Simulation summary

| Compound | Space group | System | Method | Result |
|---|---|---|---|---|
| Td-WTe$_{2}$ | - | T = 300 K | r2SCAN+rVV10 | median speed of the phonons responsible for heat conduction along the easiest heat-flow direction 1.9 km/s; median relaxation time of heat-carrying phonons along the highest-κ direction 21 ps |
| SrYAgSe$_{2}$S | #63 | T = 300 K | r²SCAN | κ-weighted median phonon group velocity for transport along the least conductive direction 1.6 km/s; median heat-carrier lifetime in the least thermally conductive direction 17 ps |
| Tl2Cu2NpS4 | C2/m | at 300 K | r²SCAN | median speed of the phonons responsible for heat conduction along the easiest heat-flow direction 1.1 km/s; median relaxation time of heat-carrying phonons along the highest-κ direction 3.4 ps |
| InSiS$_{3}$ | #162 | T = 300 K | r2SCAN+rVV10 | median speed of the phonons responsible for heat conduction along the easiest heat-flow direction 2.9 km/s; median relaxation time of heat-carrying phonons along the highest-κ direction 23 ps |
| Cs$_{2}$LiVS$_{4}$ | #70 | T = 300 K | r2SCAN+rVV10 | median speed of the phonons responsible for heat conduction along the easiest heat-flow direction 1.3 km/s; median relaxation time of heat-carrying phonons along the highest-κ direction 1.8 ps |
| KFeS2 | C2/c | at 300 K | r²SCAN | median speed of the phonons responsible for heat conduction along the easiest heat-flow direction 2.4 km/s; median relaxation time of heat-carrying phonons along the highest-κ direction 1.5 ps |
| CaAl$_{2}$Te$_{4}$ | #125 | T = 600 K | r2SCAN+rVV10 | median speed of the phonons responsible for heat conduction along the easiest heat-flow direction 1.6 km/s; median relaxation time of heat-carrying phonons along the highest-κ direction 3.6 ps |
| BiSiTe$_{3}$ | #162 | T = 300 K | r2SCAN+rVV10 | median speed of the phonons responsible for heat conduction along the easiest heat-flow direction 1.1 km/s; median relaxation time of heat-carrying phonons along the highest-κ direction 28 ps |
| Nb$_{2}$S$_{9}$ | #2 | T = 300 K | r2SCAN+rVV10 | median speed of the phonons responsible for heat conduction along the easiest heat-flow direction 2.2 km/s; median relaxation time of heat-carrying phonons along the highest-κ direction 12 ps |
| BaB$_{2}$S$_{4}$ | #9 | T = 600 K | r²SCAN | median speed of the phonons responsible for heat conduction along the easiest heat-flow direction 2.0 km/s; median relaxation time of heat-carrying phonons along the highest-κ direction 1.3 ps |
| AuInS | #14 | T = 600 K | r²SCAN | median speed of the phonons responsible for heat conduction along the easiest heat-flow direction 1.4 km/s; median relaxation time of heat-carrying phonons along the highest-κ direction 22 ps |
| AlSbSe$_{4}$ | #12 | T = 600 K | r2SCAN+rVV10 | median speed of the phonons responsible for heat conduction along the easiest heat-flow direction 2.1 km/s; median relaxation time of heat-carrying phonons along the highest-κ direction 4.9 ps |